Computed values

1. ZrSi$_4$C$_3$Ge$_2$ (P3m1): rVV10 mass per unit volume 4.217 g/cm3, average nearest-neighbor distance ⟨d$_{NN}$⟩ 2.117 Å, a 3.093 Å, c 18.30 Å, mean first-shell distance at the Zr site 2.217 Å
2. Cu$_2$ReMoO$_6$ (R$\bar{3}$): PBE mass per unit volume 7.806 g/cm3, average nearest-neighbor distance ⟨d$_{NN}$⟩ 1.972 Å, a 5.137 Å, c 14.11 Å, mean bond length between the Cu site and its 3 nearest neighbours 1.986 Å
3. rutile-type tungsten(IV) oxide: PBE mass per unit volume 10.56 g/cm3, average nearest-neighbor distance ⟨d$_{NN}$⟩ 1.987 Å, a 5.005 Å, c 2.710 Å, mean bond length between the W site and its 6 nearest neighbours 2.036 Å [experiment: WO2 (MoO2 type, monoclinic, P21/c): density 10.82 g/cm³ (X-ray)]
4. TaAl$_5$ (P6$_3$22): r²SCAN mass per unit volume 5.495 g/cm3, average nearest-neighbor distance ⟨d$_{NN}$⟩ 2.780 Å, a 4.963 Å, c 8.948 Å, mean bond length between the Ta site and its 12 nearest neighbours 2.822 Å
5. cristobalite-type BPO4 (I-4): PBE mass per unit volume 2.656 g/cm3, average nearest-neighbor distance ⟨d$_{NN}$⟩ 1.485 Å, a 4.440 Å, c 6.711 Å, mean bond length between the B site and its 4 nearest neighbours 1.473 Å [experiment: density 2.81 g/cm³, a = 4.33 Å (powder, X-ray diffraction)]
6. RuSi$_2$ (I4/mmm): PBE mass per unit volume 6.559 g/cm3, average nearest-neighbor distance ⟨d$_{NN}$⟩ 2.506 Å, a 3.243 Å, c 7.569 Å, shortest Ru–X distance (X any atom) 2.540 Å
7. TiPS$_3$ (R$\bar{3}$): PBE+D3(BJ) mass per unit volume 3.204 g/cm3, average nearest-neighbor distance ⟨d$_{NN}$⟩ 2.144 Å, a 5.859 Å, c 18.31 Å, mean first-shell distance at the S site 2.059 Å
8. hcp copper (P6$_3$/mmc): PBEsol mass per unit volume 9.359 g/cm3, average nearest-neighbor distance ⟨d$_{NN}$⟩ 2.506 Å, a 2.506 Å, c 4.146 Å, mean bond length between the Cu site and its 12 nearest neighbours 2.517 Å [experiment: Cu (Fm-3m): density 8960 kg/m³ (at STP)]
9. perovskite-type GdRh$_3$B, uniaxial [001] strain of -3.6%: PBEsol mass per unit volume 11.17 g/cm3, average nearest-neighbor distance ⟨d$_{NN}$⟩ 2.224 Å, smallest first-neighbour distance of rhodium 2.007 Å, maximum distance from Rh to its first-shell neighbors 2.101 Å, mean strain normal to the load axis 0.944 %
10. Al$_3$PAs$_2$ (I$\bar{4}$m2): PBE mass per unit volume 3.204 g/cm3, average nearest-neighbor distance ⟨d$_{NN}$⟩ 2.439 Å, a 4.000 Å, c 16.96 Å, mean bond length between the Al site and its 4 nearest neighbours 2.449 Å
11. RuNiGeSi (Pm): PBEsol mass per unit volume 8.145 g/cm3, average nearest-neighbor distance ⟨d$_{NN}$⟩ 2.366 Å, a 5.577 Å, b 3.041 Å, c 6.263 Å, lattice angle β of the conventional cell 90.43 °
12. ScMg2TaS6 (Fm-3m): PBE mass per unit volume 3.383 g/cm3, average nearest-neighbor distance ⟨d$_{NN}$⟩ 2.610 Å, a 9.714 Å, mean bond length between the Mg site and its 12 nearest neighbours 3.435 Å
13. Fe (elemental iron) (Im$\bar{3}$m): LDA mass per unit volume 8.889 g/cm3, average nearest-neighbor distance ⟨d$_{NN}$⟩ 2.384 Å, a 2.753 Å, mean bond length between the Fe site and its 8 nearest neighbours 2.384 Å [experiment: density 7870 kg/m³ (at STP), a = 2.86 Å]
14. Ni (Im-3m): PBEsol mass per unit volume 9.296 g/cm3, average nearest-neighbor distance ⟨d$_{NN}$⟩ 2.388 Å, a 2.758 Å, mean bond length between the Ni site and its 8 nearest neighbours 2.388 Å [experiment: Ni (Fm-3m): density 8.902 g/cm³ (99.95% pure); Ni (bcc, Im-3m): a = 2.82 Å (film, for GaAs(001), epitaxial on GaAs(001), grown at 170 K)]
15. IrAgCd$_4$Al$_2$ (R3m), external pressure of 20 GPa: PBEsol mass per unit volume 10.90 g/cm3, average nearest-neighbor distance ⟨d$_{NN}$⟩ 2.664 Å, smallest first-neighbour distance of silver 2.696 Å, maximum distance from Ag to its first-shell neighbors 2.759 Å, dilatation ΔV/V -20.72 %
16. anyuiite (AuPb$_2$): r²SCAN mass per unit volume 12.89 g/cm3, average nearest-neighbor distance ⟨d$_{NN}$⟩ 3.046 Å, a 7.404 Å, c 5.746 Å, mean bond length between the Au site and its 10 nearest neighbours 3.081 Å [experiment: a = 7.325, c = 5.655 Å (CuAl2 type)]